DFT results

| Crystal | Space group | Method | Result |
|---|---|---|---|
| Co2TiGe | Fm-3m | r2SCAN | G 99 GPa; Young's modulus 256 GPa |
| Co2Pd3Zn4 | P4/nmm | r2SCAN | theoretical density 9.72 g/cm^3; energy relative to competing phases 33 meV/atom; cohesive energy of the solid 3.45 eV/atom; D(E_F) 0.43 per eV per atom |
| Na2WTcO6 | P21/c | HSE06 | largest site-resolved magnetic moment 1.60 μ_B; magnetization 0.00 T; ferromagnetic stabilization energy relative to the lowest competing magnetic order -118 meV per magnetic atom |
| Mo2O3 | Ia-3 | r2SCAN+U | theoretical density 6.41 g/cm^3; energy relative to competing phases 86 meV/atom |
| O7 Sb2 Zr2 | P42/ncm | r2SCAN | bulk modulus B_0 162 GPa |
| Ag1 Al1 Cd2 O4 | I-42m | HSE06 | theoretical electronic band gap 1.36 eV |
| As2 Cu7 O12 | P-1 | r2SCAN | mean atomic volume 10.8 Å³/atom |
| O5 W1 Zr1 | C2/m | r2SCAN+rVV10 | theoretical density 5.92 g/cm^3; energy relative to competing phases 83 meV/atom; cohesive energy of the solid 6.97 eV/atom |
| Cl7 Sb1 Zn1 | P-1 | r2SCAN+rVV10 | theoretical density 3.05 g/cm^3; energy relative to competing phases 10 meV/atom; cohesive energy of the solid 2.59 eV/atom |
| C1 Li4 Mn4 N2 S1 | Pnc2 | r2SCAN | theoretical electronic band gap 0.00 eV |
| Mg3Cd2O5 | P21/m | r2SCAN | mean atomic volume 11.2 Å³/atom |
| Hf1 Ir1 Si1 Te6 | P2/m | r2SCAN+rVV10 | E_f -0.47 eV/atom |
| Al1 Na3 O12 Ru2 Si2 | I41/acd | r2SCAN | theoretical density 4.17 g/cm^3; energy relative to competing phases 61 meV/atom; cohesive energy of the solid 5.29 eV/atom |
| Cd1 Cl3 I2 | P-1 | r2SCAN+rVV10 | E_f -0.73 eV/atom |
| C1 Ti1 V2 | P4/nmm | r2SCAN | mean atomic volume 12.2 Å³/atom |
| Bi1 Sc3 Te6 | P2/m | r2SCAN+rVV10 | E_f -1.12 eV/atom |